Computed values

Formula & System & Method & Remark & Base-10 logarithm of the reactive sticking coefficient, 250 °C \\
\hline
amorphous Si$_{3}$N$_{4}$ surface with 4.3 NH$_{2}$ nm⁻² and 4.3 NH nm⁻² & reaction N-H* + HfI4 → N-HfI3* + HI, 1.16 nm² cell, gas at 10 Pa & transition-state theory on ωB97M-V//r²SCAN+rVV10 & r2SCAN+rVV10 missed its lab check on sticking probabilities; its edge-sharing tetrahedra may be unusually reactive; one patch of a glass that a learned potential made; the slab has a lower form & 0.0 \\